First-principles data

- Y₃Ir [Cmcm]: DFT-r2SCAN electric field gradient Vzz at Ir 22.2 ×10²¹ V/m², electric field gradient asymmetry η at the iridium nucleus 0.42, magnitude of e²qQ/h at the Ir site 438 MHz, highest NQR transition frequency for Ir 225 MHz
- Ti₆MnCo₅ [Immm]: r²SCAN+SOC magnetocrystalline anisotropy energy per unit volume 0.0046 MJ/m³
- GaSnSbO₆ [P-31c], positive charge carriers (holes): r²SCAN+SOC (remark: The holes are so heavy that they may hop rather than move in bands, which the calculation assumes) (PF/τ)_max (300 K) 40 ×10¹⁰ W/(m K² s), (PF/τ)_max (600 K) 49 ×10¹⁰ W/(m K² s), (PF/τ)_max (900 K) 52 ×10¹⁰ W/(m K² s)
- TlFeO₃ [Pnma]: r²SCAN+SOC magnetocrystalline anisotropy energy per unit volume 0.086 MJ/m³, magnetocrystalline anisotropy energy 0.031 meV per magnetic atom
- Cr₂Pd₉Pt [P4/mmm]: DFT-r2SCAN electric field gradient Vzz at Pt -4.18 ×10²¹ V/m², electric field gradient asymmetry η at the platinum nucleus 0.00
- Tm6UO12 [R-3], Tm on U's site, in the growth that favours it most: r²SCAN with HSE06 band edges defect formation energy of the -2 charge state for EF at the valence band edge 6.89 eV, defect formation energy of the -3 charge state for EF at the valence band edge 8.42 eV
- BaPtAuSb₂ [P2₁/m]: r²SCAN+rVV10 electric field gradient Vzz at Au -5.50 ×10²¹ V/m², electric field gradient asymmetry η at the gold nucleus 0.74, magnitude of e²qQ/h at the Au site 72.7 MHz, highest NQR transition frequency for Au 39.5 MHz
- LaFe₂GeC [Cmcm]: r²SCAN+SOC magnetocrystalline anisotropy energy per unit volume 0.72 MJ/m³, magnetocrystalline anisotropy energy 0.18 meV per magnetic atom
- non-crystalline Al₀.₄₉Si₀.₁₉La₀.₁₈Hf₀.₁₄O₁.₁₅N₀.₃₄₃: r²SCAN+U with HSE06's shift (remark: a learned potential made the glass) calculated E_Tauc 4.730 eV, refractive index at 633 nm 1.923
- KCu3Te2 [C2/m], interstitial H: DFT-HSE06 transition level ε(0/-) measured from the VBM 0.15 eV, transition level ε(0/-) measured down from the CBM 1.20 eV
- SrZn₂As₂ [P-3m1], oxygen at the arsenic position: DFT-HSE06 transition level ε(+/-) measured from the VBM 0.61 eV, transition level ε(+/-) measured down from the CBM 0.54 eV, transition level ε(-/2-) measured from the VBM 1.06 eV, transition level ε(-/2-) measured down from the CBM 0.09 eV
- Pr₂Ti₂O₅S₂ [I4/mmm]: DFT-HSE06 Seebeck coefficient S (undoped, DOS scattering, 900 K) -38 μV/K
- Cs2Ni3S4 [P63/mmc], Sr on Cs's site: DFT-HSE06 (remark: further charges may be stable) transition level ε(+/0) measured from the VBM 1.18 eV, transition level ε(+/0) measured down from the CBM 1.20 eV
- Ba on an InAlAs₂(001) substrate: DFT-r2SCAN interface energy per unit area -1.71 J/m^2
- Ba2NiIrSi2 [P-4m2], 193Ir Mössbauer spectrum: r²SCAN+rVV10 electric quadrupole splitting at the iridium nucleus -0.62 mm/s, electric field gradient Vzz at Ir -4.05 ×10²¹ V/m², electric field gradient asymmetry η at the iridium nucleus 0.00
- MgO [Fm-3m], interstitial Co, in the growth that favours it most: r²SCAN with HSE06 band edges (remark: further charges may be stable) defect formation energy of the +3 charge state for EF at the valence band edge 1.04 eV
- SrZr₆O₂F₂₂ [P6₃mc], niobium at the zirconium position, Wyckoff 6c, x = 0.17, y = 0.83, z = 0.38, in the chemical potential limit that most favors the defect: r²SCAN with HSE06 band edges (remark: The perfect crystal gains by a distortion that a defect or a carrier set off in another calculation, so it is probably unstable at 0 K, and these numbers are for the undistorted form) formation energy with the Fermi level at midgap -0.26 eV
- CaLaSb [I4/mmm], 121Sb Mössbauer spectrum: r²SCAN+rVV10 electric field gradient asymmetry η at the antimony nucleus 0.00
- Fd-3m TiW(100) [bcc (100)] on Cm B4C(010): r²SCAN+rVV10 (remark: this method failed a lab check: work of separation) work per unit area to separate the interface into two free surfaces 5.05 J/m^2
- Tl₂VCl₆ [I4/mmm]: r²SCAN+U+rVV10 number of 6s electrons per thallium atom in filled states 2.0, occupied Tl 6s band center relative to the valence band maximum -2.99 eV, number of 6p electrons per thallium atom in filled states 0.7, number of 3d electrons per vanadium atom in filled states 3.3, occupied V 3d band center relative to the valence band maximum -2.77 eV, number of 3p electrons per chlorine atom in filled states 5.4
- NiPtCu2 [C2/m]: DFT-r2SCAN electric field gradient Vzz at Pt 6.03 ×10²¹ V/m², electric field gradient asymmetry η at the platinum nucleus 0.87
- RbVO(PO₄) [P2₁2₁2₁], T/K = 600: r²SCAN+U a-axis κph within one 100 nm crystallite 0.80 W/m·K
- Mn2CoSn [Imm2], neutral Co vacancy, Co-rich: DFT-r2SCAN energy of formation 0.5 eV
- C₁₁H₂₀AuClN₂ [C2/c]: r²SCAN+rVV10 electric field gradient Vzz at Au -66.7 ×10²¹ V/m², electric field gradient asymmetry η at the gold nucleus 0.08